{"compound": "Sr₂CaAu₂", "space_group": "P4/mbm", "method": "MACE-MPA-0 (machine-learned potential)", "heat of formation [eV per atom]": -0.68}
{"compound": "Ba₂SrS₃", "system": "slab model of the (100) surface, about 11 Å thick ({110} on the underlying cubic axes), with Pb for the outermost Ba", "method": "HSE06", "conduction band minimum below the vacuum level [eV]": 3.47}
{"compound": "Ti₂RhSi₂", "space_group": "C2/m", "method": "PET-OMat-S (machine-learned potential)", "heat of formation [eV per atom]": -0.84}
{"compound": "Hf6InGaN", "space_group": "P3m1", "method": "rev-vdW-DF2", "D(E) averaged from about 0.4 eV below to about 0.4 eV above E_F [states/eV per atom]": 0.838}
{"compound": "Mo₄S₂Te₃Se₃", "space_group": "Pm", "method": "rev-vdW-DF2", "remark": "doubtful: it includes the strain energy of another functional's geometry", "alloy formation enthalpy from the Pmn21 parent compounds Mo₂STe₃ and Mo₂SSe₃ [meV per atom]": 16.17}
{"compound": "BeCu(110) surface", "space_group": "Pm-3m", "system": "15.1 Å film", "method": "LDA", "D(E) averaged from about 0.2 eV below to about 0.2 eV above E_F [states/eV per atom]": 0.295}
{"compound": "Sr₂Ca₂Zn₃(10-11) surface", "space_group": "R-3m", "system": "8.9 Å film", "method": "HSE06", "D(E) averaged from about 0.2 eV below to about 0.2 eV above E_F [states/eV per atom]": 0.460}
{"compound": "ZrAuGe₂", "space_group": "C2/m", "system": "neutral gold-on-germanium antisite (next to 4 Au and 4 Zr), 32-atom cell, from the pure elements", "method": "r²SCAN", "formation energy E_f [eV]": 0.26}
{"compound": "LiNbFeSn", "space_group": "F-43m", "method": "r²SCAN+rVV10", "remark": "doubtful: it includes the strain energy of another functional's geometry", "heat of formation [eV per atom]": -0.13}
{"compound": "Pt₁₀CdSbSi₂", "space_group": "I4/mmm", "method": "r²SCAN", "volumetric mass density [g/cm^3]": 16.69, "mean distance to the closest neighbouring atom [Å]": 2.548, "lattice constant a [Å]": 5.598, "c lattice constant [Å]": 14.23, "average distance from Cd to its 12 nearest neighbors [Å]": 2.866, "average distance from Sb to its 12 nearest neighbors [Å]": 2.864}
{"compound": "LaMnRuP₂(100) surface", "space_group": "I-4m2", "system": "4.0 Å film", "method": "HSE06", "remark": "doubtful", "workfunction [eV]": 3.83}
{"compound": "Sc₄Ir₂Rh(0001) surface", "space_group": "R-3m", "system": "14.6 Å film", "method": "r²SCAN", "D(E) averaged from about 0.2 eV below to about 0.2 eV above E_F [states/eV per atom]": 0.555}